Calculated properties

r²SCAN+U gives LiCr(CO3)2 [R-3] a bulk modulus of 85 GPa.
r2SCAN predicts that Tb3PSe2 [Immm] has a bulk modulus of 86 GPa.
r²SCAN+U gives MgNiO2 [P4/mmm] a bulk modulus of 189 GPa.
r2SCAN gives Rb2Sn2O3 [Pmmn] a bulk modulus of 25 GPa.
r2SCAN predicts that HgZn2S3 [Fdd2] has a bulk modulus of 71 GPa.
r2SCAN gives Li5SiSb4 [P4/m] a bulk modulus of 44 GPa.
r2SCAN predicts that ThRu4B4 [I41/acd] has a bulk modulus of 265 GPa.
r²SCAN+rVV10 gives Sn3Ta2O6 [P63/mcm] a bulk modulus of 91 GPa.
r²SCAN+rVV10 gives PbSe4 [P212121] a bulk modulus of 21 GPa.
r2SCAN predicts that Co17Al15 [P4/mmm] has a bulk modulus of 184 GPa.
r²SCAN+rVV10 predicts that NH3OF4 [P1] has a bulk modulus of 16 GPa.
r2SCAN predicts that MnBe4 [R-3m] has a bulk modulus of 118 GPa.
r²SCAN+rVV10 predicts that CaSn4Se5 [I4/m] has a bulk modulus of 54 GPa.
r2SCAN predicts that NaLaMn2As2O [P4/nmm] has a bulk modulus of 57 GPa.
PBEsol gives Mg5Si3 [I4/mcm] a bulk modulus of 56 GPa.
r2SCAN predicts that ZrCuPS [P3m1] has a bulk modulus of 107 GPa.
r2SCAN gives rhombohedral Lu6MoO12 a bulk modulus of 164 GPa.
r2SCAN predicts that AlAsO4 [Cmmm] has a bulk modulus of 237 GPa. Measurements on AlAsO4 (trigonal, P3121) find a bulk modulus of 36 GPa.
r2SCAN gives MgGeP2 [I-42d] a bulk modulus of 71 GPa.
r2SCAN predicts that AgZn2GaO4 [I-42m] has a bulk modulus of 135 GPa.
r2SCAN gives Ca2Y6SbSe7 [Fm-3m] a bulk modulus of 73 GPa.
PBEsol predicts that ReBe3 [Pm-3m] has a bulk modulus of 199 GPa.
r²SCAN+rVV10 gives Li2Mg12ScAlO16 [Pmmm] a bulk modulus of 164 GPa.
r2SCAN predicts that CaMgN [R-3m] has a bulk modulus of 66 GPa.
r²SCAN+rVV10 predicts that Hf3Te2Se4 [P31m] has a bulk modulus of 31 GPa.
r²SCAN+U gives ZnCoAlO4 [P4122] a bulk modulus of 220 GPa.
r²SCAN+rVV10 gives MgTlBi [P4/nmm] a bulk modulus of 31 GPa.
r²SCAN+U predicts that La12Cu6O25 [C2] has a bulk modulus of 143 GPa.
r²SCAN+U predicts that Ag2Ni4MnFePd2(PO4)6 [C2] has a bulk modulus of 135 GPa.
r²SCAN+U gives SrMn(CO3)2 [R-3] a bulk modulus of 86 GPa.
r²SCAN+rVV10 predicts that GeOsS [Pmn21] has a bulk modulus of 182 GPa.
r2SCAN gives Hf2Nb2C3 [C2/m] a bulk modulus of 218 GPa.